{"formula": "CsK3Ag2Sb2", "sg": "Pm", "xc": "LDA", "remark": "doubtful: it includes the strain energy of another functional's geometry", "formation energy referenced to the Cmcm phases of K2AgSb and Cs2AgSb [meV atom⁻¹]": 12.62}